Computed values

HSE12 predicts that an isolated sheet of In3GaTe2Se2 (space group Pm) (2-layer stack) (remark: doubtful) has an ionization energy of 5.95 eV.